DFT results

Q: What does LAK on r²SCAN geometries give for an O atom (bonded to 3 Ga and 1 Zn; 2.73 Å from the defect) at interstitial H (charge -1; as H on metal; nearest metals Zn at 1.6 Å, Zn at 1.9 Å, In at 2.5 Å, Zn at 2.7 Å and In at 2.8 Å) in melt-quenched amorphous InGaZnO4 (quench rate 3 K/ps) (remark: such values missed their lab check; a learned potential made the glass; usually not the lowest form at this charge; includes a lasting rearrangement of the glass)?
A: The ¹⁷O NMR quadrupolar coupling parameter C_Q is -2.71 MHz.